Calculations on Al5RuO9 (P321) with r2SCAN meta-GGA yield a formation energy per atom of -2.88 eV/atom.

Calculations on O5 Pt1 Se1 (P-1) with r2SCAN+rVV10 yield a formation energy per atom of -0.57 eV/atom.

Calculations on Co1 Mg2 (Fm-3m) with r2SCAN meta-GGA yield a formation energy per atom of 0.45 eV/atom.

Calculations on VPt2Al3 (P-3m1) with r2SCAN meta-GGA yield a formation energy per atom of -0.91 eV/atom.

With r2SCAN+rVV10, we obtain for Bi2SbO2S2F (I4mm) a formation energy per atom of -1.20 eV/atom.

Calculations on Mn23 W6 (P1) with r2SCAN meta-GGA yield a formation energy per atom of 0.13 eV/atom.

Calculations on Nb1 O6 Sr1 W1 (P4mm) with r2SCAN meta-GGA yield a formation energy per atom of -2.83 eV/atom.

With r2SCAN meta-GGA, we obtain for Cr1 Si3 (P2/c) a formation energy per atom of -0.10 eV/atom.

Calculations on Cr1 Nb1 O7 Y1 (R-3) with r2SCAN+rVV10 yield a formation energy per atom of -2.73 eV/atom.

With r2SCAN+rVV10, we obtain for Ge1 Sb2 Se5 (P2_1/m) a formation energy per atom of -0.21 eV/atom.

With optB86b-vdW, we obtain for KAuTe (P63/mmc) a formation energy per atom of -0.66 eV/atom.

In the lab, O3 Sc2 (Ia-3) shows a formation enthalpy of -1908 kJ/mol, or -3.9557 eV/atom. With r2SCAN meta-GGA, we obtain for O3 Sc2 (C2/m) a formation energy per atom of -3.78 eV/atom.